Calculated properties

Calculations on aqueous-phase Si-N cleavage by HF + H3PO4 in Si(NH2)2(OH)-NH2 (SiN cluster model) (3 further explicit waters, etchant at 1 mol/L, its parts already together, associative path) with PBE0-D3(BJ)/SMD//B3LYP-D4 (remark: this method missed its lab check; in ωB97M-V/SMD it lies below a neighboring minimum, so is no barrier from that side) yield a Gibbs free energy change from the isolated reactants to the second transition state (involving 2 H transfers) at 25 °C of -41.5 kJ/mol, a Gibbs energy ΔG of transition state 3 (hydrogen transfer step) with respect to infinitely separated reactants at 25 °C of -85.5 kJ/mol and a G(TS5) − G(separated reactants) at 25 °C for the step with 2 H transfers of -106.2 kJ/mol.
Calculations on cleavage of Si-O in Si(CF3)(OH)2-OSiH3 by HF in water, Si(CF3)(OH)2-OSiH3 being a cluster model of either a low-k film or a silane monolayer (3 further explicit waters, etchant at 1 mol/L, associative path) with LC-ωPBE-D3(BJ)/SMD//B3LYP-D4 (remark: this method missed its lab check; in ωB97M-V/SMD it lies below a neighboring minimum, so is no barrier from that side) yield a ΔG‡(TS2, H transfer) measured from the separated reactants at 25 °C of 27.5 kJ/mol and a ΔG(TS3, Si–O cleavage) vs. separated reactants at 25 °C of 33.3 kJ/mol.
With DLPNO-CCSD(T)/CBS//B3LYP-D4 plus ωB97M-V/SMD solvation, we obtain for OH⁻-mediated In–P bond scission in the InP model cluster In(OH)2(H2O)-PH2 in water (no further explicit waters, etchant at 1 mol/L, hydrolysis) (remark: this method missed its lab check; in ωB97M-V/SMD it lies below a neighboring minimum, so is no barrier from that side; includes the metal's uptake of water; the metal may hold too few waters; with so few waters the separated reactants lie too high, so the etchant seems too reactive) a ΔG‡(TS2, H transfer) measured from the separated reactants at 25 °C of 16.0 kJ/mol.
With ωB97M-V/SMD//B3LYP-D4, we obtain for the aqueous cleavage of the Si-Br bond of Si(SiH3)3-Br (a cluster model of silicon after a halogen's etch) by water (1 further explicit water, in pure water, associative path) (remark: this method missed its lab check; no saddle was found, so a constrained structure stands in for it) a G_rel of transition state 2 (H transfer and Si–Br bond rupture, 25 °C, zero at the isolated reactants) of 65.8 kJ/mol.
With ωB97M-V/SMD//B3LYP-D4, we obtain for Ge-N scission by OH⁻ at an oxidized Ge nitride surface (aqueous, cluster model GeF3-NHGe(OH)3) (3 further explicit waters, etchant at 1 mol/L, associative path) (remark: this method missed its lab check; in ωB97M-V/SMD it lies below a neighboring minimum, so is no barrier from that side) a Gibbs free energy change from the isolated reactants to the second transition state (involving 2 H transfers) at 25 °C of -41.6 kJ/mol and a G_rel of the 3rd TS (Ge-O bond-forming step, T = 25 °C, zero at separated reactants) of -88.0 kJ/mol.
Calculations on hydrolysis of the B-O bond in B(OH)2-OSi(OH)3 (a borosilicate glass cluster model) by water in aqueous solution (4 further explicit waters, in pure water, associative path) with LC-ωPBE-D3(BJ)/SMD//B3LYP-D4 (remark: this method missed its lab check; in ωB97M-V/SMD it lies below a neighboring minimum, so is no barrier from that side) yield a ΔG‡(TS2, H transfer) measured from the separated reactants at 25 °C of 37.2 kJ/mol.
With ωB97M-V/SMD//B3LYP-D4, we obtain for the aqueous oxidation of the Si-Sb bond of SiH2(OH)-SbH2 (a cluster model of antimony-doped silicon) by H2O2 with NH3 (3 further explicit waters, etchant at 1 mol/L, its parts already together, multistep oxidation) (remark: this method missed its lab check; in ωB97M-V/SMD it lies below a neighboring minimum, so is no barrier from that side) a G_rel(TS2) at 25 °C (Si–Sb bond rupture, isolated reactants = 0) of 22.5 kJ/mol.
With ωB97M-V/C-PCM//B3LYP-D4, we obtain for aqueous-phase Si-N cleavage by HF + H3PO4 in SiH(OH)2-NHSiH3 (SiN cluster model) (3 further explicit waters, etchant at 1 mol/L, its parts already together, associative path) (remark: this method missed its lab check; no saddle was found, so a constrained structure stands in for it) a G_rel(TS2) at 25 °C (Si–N bond rupture, isolated reactants = 0) of -8.2 kJ/mol.
Calculations on the aqueous cleavage of the Sn-O bond of Sn(OH)2F-OSn(OH)3 (a cluster model of SnO2) by H3PO4 (3 further explicit waters, etchant at 1 mol/L, a path on which the metal first binds the new group) with PBE0-D3(BJ)/SMD//B3LYP-D4 (remark: this method missed its lab check; no saddle was found, so a constrained structure stands in for it; includes the metal's uptake of water; the metal may hold too few waters; forms with a further bridge, which can be much lower, were left out) yield a G_rel of transition state 2 (H transfer and Sn–O bond rupture, 25 °C, zero at the isolated reactants) of -64.9 kJ/mol.
With PBE0-D3(BJ)/SMD//B3LYP-D4, we obtain for HF2⁻-mediated Si–O bond scission in the SiGe model cluster Si(GeH3)3-OH in water (3 further explicit waters, etchant at 1 mol/L, associative path) (remark: this method missed its lab check; in ωB97M-V/SMD it lies below a neighboring minimum, so is no barrier from that side) a G_rel of transition state 2 (H transfer and Si–O bond rupture, 25 °C, zero at the isolated reactants) of 44.8 kJ/mol.
With PBE0-D3(BJ)/SMD//B3LYP-D4, we obtain for Si–Ge bond cleavage in SiH2(GeH3)-GeH3 (a cluster model of SiGe) by aqueous F⁻ in the presence of NH4⁺ (3 further explicit waters, etchant at 1 mol/L, its parts already together, associative path) (remark: this method missed its lab check; no saddle was found, so a constrained structure stands in for it; in ωB97M-V/SMD it lies below a neighboring minimum, so is no barrier from that side) a G_rel(TS2) at 25 °C (Si–Ge bond rupture, isolated reactants = 0) of 79.9 kJ/mol.
Calculations on the aqueous cleavage of the Ge-Si bond of Ge(SiH3)2(OH)-SiH3 (a cluster model of SiGe) by OH⁻ with N(CH3)4⁺ (3 further explicit waters, etchant at 1 mol/L, its parts already together, associative path) with r²SCAN-D4/SMD//B3LYP-D4 (remark: this method missed its lab check; no saddle was found, so a constrained structure stands in for it) yield a G_rel(TS2) at 25 °C (Ge–Si bond rupture, isolated reactants = 0) of 87.7 kJ/mol.
Calculations on Al(OH)2(H2O)–AsH2 + H2O (aqueous Al–As cleavage, AlAs cluster model) (3 further explicit waters, in pure water, hydrolysis) with PBE0-D3(BJ)/SMD//B3LYP-D4 (remark: this method missed its lab check; in ωB97M-V/SMD it lies below a neighboring minimum, so is no barrier from that side; includes the metal's uptake of water; the metal may hold too few waters) yield a ΔG‡(TS2, H transfer) measured from the separated reactants at 25 °C of 0.2 kJ/mol.
With ωB97M-V/SMD//B3LYP-D4, we obtain for the aqueous cleavage of the Si-O bond of Si(OH)2-O in the ring Si(OH)2O(Si(OH)2O) (a cluster model of strained SiO2) by HF with H3O⁺ (3 further explicit waters, etchant at 1 mol/L, its parts already together, associative path) (remark: this method missed its lab check; no saddle was found, so a constrained structure stands in for it; in ωB97M-V/SMD it lies below a neighboring minimum, so is no barrier from that side) a G_rel(TS2) at 25 °C (Si–O bond rupture, isolated reactants = 0) of -13.4 kJ/mol.
Calculations on the aqueous cleavage of the Si-Si bond of Si(SiH3)2(OH)-SiH3 (a cluster model of silicon) by water (6 further explicit waters, in pure water, associative path) with ωB97M-V/C-PCM//B3LYP-D4 (remark: this method missed its lab check) yield a ΔG‡(TS2, H transfer) measured from the separated reactants at 25 °C of 102.9 kJ/mol.
Calculations on the aqueous cleavage of the Si-Si bond of SiH2(SiH3)-SiH3 (a cluster model of silicon) by F⁻ (6 further explicit waters, etchant at 1 mol/L, associative path) with ωB97M-V/C-PCM//B3LYP-D4 (remark: this method missed its lab check; no saddle was found, so a constrained structure stands in for it) yield a G_rel of the second TS (Si–Si bond rupture, 25 °C, zero at the isolated reactants) of 89.3 kJ/mol and a G_rel of the 3rd TS (Si-O bond-forming step, T = 25 °C, zero at separated reactants) of 96.6 kJ/mol.